1. Os on CdSe(0001): r²SCAN with HSE06 band edges (remark: this method failed a lab check: a barrier's change between two contacts on one III–V crystal; this method failed a lab check: a barrier's change between two nitrides or other such compounds on Si or Ge) electron injection barrier -0.291 eV, hole injection barrier 1.71 eV
2. Ba4Sb2O(101) grown on ZnPtF6(01-12): r²SCAN+rVV10 work of separation 1.89 J m⁻², minimum distance across the interface d_min 2.21 Å, interface dipole barrier -4.33 eV
3. KBr(110) grown on BiInO3(100): r²SCAN+rVV10 work of separation 0.466 J m⁻², minimum distance across the interface d_min 2.60 Å, interface dipole barrier -1.16 eV
4. Ni3S2(01-12) grown on LuN(100): r²SCAN+rVV10 minimum distance across the interface d_min 1.85 Å, interface dipole barrier 1.84 eV